Simulation summary

When unstrained SiC (phase not stated) is measured, the Young's modulus is 430 GPa (fibre). When unstrained SiC (α, P63mc) is measured, the shear modulus is 165 GPa. Calculations on hexagonal SiC in #187 (biaxial ε_∥ = -1%, (0001) plane) with rev-vdW-DF2 yield a polycrystalline shear modulus in the Voigt-Reuss-Hill approximation of 59.51 GPa, an E_Hill of 149.7 GPa, a c11 of 552.7 GPa, a c12 of 203.3 GPa and a c13 of 6.97 GPa.

When CdTe (F-43m) is measured, the shear modulus is 14.2 GPa. When CdTe (zincblende, F-43m) is measured, the Young's modulus is 37 GPa, the Poisson's ratio is 0.41 and the longitudinal speed of sound is 3.35 km/s. Calculations on hexagonal CdTe with GGA-PBEsol yield a polycrystalline shear modulus in the Voigt-Reuss-Hill approximation of 13.81 GPa, an E_Hill of 37.30 GPa, a relative energy vs. the sphalerite-type polymorph of 3.64 meV/atom, a Poisson's ratio from the Hill-averaged bulk and shear moduli of 0.351 and an aggregate compressional wave velocity V_P of 3.215 km s⁻¹.

Calculations on cubic Rb4ClF3 in #221 with GGA-PBEsol yield a polycrystalline shear modulus in the Voigt-Reuss-Hill approximation of 11.70 GPa, an E_Hill of 29.94 GPa, a frequency of the highest optical mode at Γ in the computed cell of 217.8 cm^-1, a ΔH_mix relative to RbCl (Fm-3m) and RbF (Fm-3m) of 90.18 meV/atom, a Poisson's ratio from the Hill-averaged bulk and shear moduli of 0.280 and an aggregate compressional wave velocity V_P of 3.342 km s⁻¹.

Calculations on cubic WV2 in #227 with MACE-MPA-0 (machine-learned potential) yield a polycrystalline shear modulus in the Voigt-Reuss-Hill approximation of 100.7 GPa, an E_Hill of 262.0 GPa, a c11 of 341.0 GPa, a c12 of 158.7 GPa, a c44 of 107.6 GPa and a Poisson's ratio from the Hill-averaged bulk and shear moduli of 0.301.

With PET-OMAD-S (machine-learned potential), we obtain for CsCl-type RhIn a polycrystalline shear modulus in the Voigt-Reuss-Hill approximation of 31.84 GPa, an E_Hill of 89.48 GPa, a c11 of 165.1 GPa, a c12 of 153.6 GPa, a c44 of 80.61 GPa and a Poisson's ratio from the Hill-averaged bulk and shear moduli of 0.405.

In the lab, Cu (Fm-3m) at ambient pressure shows a shear modulus of 45.5 GPa (polycrystal, 293 K), a Young's modulus of 120 GPa (293 K, soft) and a C44 of 75.4 GPa (single crystal, 298 K, adiabatic). In the lab, Cu (cubic, Fm-3m) at ambient pressure shows a C11 of 168.4 GPa (single crystal, 298 K). In the lab, Cu (fcc, Fm-3m) at ambient pressure shows a C12 of 123 GPa (single crystal, 298 K) and a Poisson's ratio of 0.34 (298 K). Calculations on cubic Cu in #225 (under 1.5 GPa pressure) with PET-OMAD-S (machine-learned potential) yield a polycrystalline shear modulus in the Voigt-Reuss-Hill approximation of 53.74 GPa, an E_Hill of 144.9 GPa, a c11 of 193.5 GPa, a c12 of 141.4 GPa, a c44 of 86.91 GPa and a Poisson's ratio from the Hill-averaged bulk and shear moduli of 0.348.

Calculations on cubic LiGa3 in #221 with PET-OMAD-S (machine-learned potential) yield a polycrystalline shear modulus in the Voigt-Reuss-Hill approximation of 16.51 GPa, an E_Hill of 45.68 GPa, a c11 of 93.28 GPa, a c12 of 50.96 GPa, a c44 of 13.98 GPa and a Poisson's ratio from the Hill-averaged bulk and shear moduli of 0.383.

Calculations on fergusonite LaNbO4 (under 4 GPa pressure) with GGA-PBEsol yield a polycrystalline shear modulus in the Voigt-Reuss-Hill approximation of 62.41 GPa, an E_Hill of 164.9 GPa, a Poisson's ratio from the Hill-averaged bulk and shear moduli of 0.321, an aggregate compressional wave velocity V_P of 6.165 km s⁻¹ and a S-wave velocity of the polycrystalline material of 3.167 km s⁻¹.